Task: estimate the HSE06 result for FePtTe4 in P2/m.
Answer: magnetic moment 0.18 Bohr magnetons per atom

Task: estimate the r2SCAN result for Ga(Ru) in orthorhombic ruthenium diboride in Pmmn (1 in 8).
Answer: substitutional energy 3.49 eV

Q: What does PBEsol give for hexagonal ordered In1.5Al0.5O3(11-20) in P-6m2 (5.1 Å film)?
A: The CBM depth below vacuum is 4.81 eV.

Q: What does r2SCAN give for Mg3Y3RhAgAu in P-6?
A: The D(E) averaged from about 0.4 eV below to about 0.4 eV above EF is 0.715 states/eV per atom.

Q: What does r2SCAN give for a neutral Ga vacancy (next to 1 Ga, 2 S and 1 Te) in a sheet of Ga2TeS (32-atom cell) (remark: doubtful)?
A: The electron work function is 5.74 eV.

Q: What does PBEsol give for BaTiRhP2 in I-4m2?
A: The V/N is 20.0 Å³/atom.

Task: estimate the HSEsol result for orthorhombic zinc telluride in Pmmn.
Answer: theoretical minimum direct band gap 1.982 eV
Experiment gives ZnTe (zincblende, F-43m) a band gap of 2.3 eV.

Task: estimate the r2SCAN+D3(BJ) result for the (010) surface of TaWN2 in Cmc21 (8.7 Å film).
Answer: theoretical bandgap energy 0.00 eV

Task: estimate the r2SCAN result for trigonal NaFeO6I(11-20) in P312 (7.5 Å film).
Answer: largest local spin magnetic moment μ_spin 4.021 μB

Task: estimate the r2SCAN+SOC result for trigonal BaLaPd2Sb2 in P-3m1 (remark: doubtful: it includes the strain energy of another functional's geometry).
Answer: ΔEf -1.17 eV atom⁻¹

Q: What does r2SCAN give for C16 Al2Cu(101) (7.5 Å film)?
A: The E_surf is 1.19 J/m2.

Q: What does MS1 give for Ni(Pd) (next to 2 Au and 10 Pd) in cubic Pd7Au in Fm-3m (1 in 28)?
A: The D(E) averaged from about 0.4 eV below to about 0.4 eV above EF is 1.165 states/eV per atom, the spin polarization around the Fermi energy is -27.15 % and the largest local spin magnetic moment μ_spin is 1.366 μB.

Q: What does HSE06 give for Mg(La)× in tetragonal Mg6LaCu2 in P4/mmm (72-atom cell, from the pure elements) (remark: doubtful: it includes the strain energy of another functional's geometry)?
A: The E_f is 1.37 eV.

Task: estimate the r2SCAN result for monoclinic RhCo(001) in C2/m (4.3 Å film).
Answer: magnetic moment 1.66 Bohr magnetons per atom

Q: What does HSE06 give for Rh(Pt) in α-diplatinum silicide (1 in 16) (remark: doubtful: the cell's symmetry or starting geometry may have kept it from a lower structure)?
A: The D(E) averaged from about 0.4 eV below to about 0.4 eV above EF is 0.342 states/eV per atom.

Q: What does BEEF-vdW give for Pb7S2Se3Te2 in P-1?
A: The theoretical widest gap in the density of states around EF is 0.598 eV and the theoretical HOMO-LUMO gap is 0.598 eV.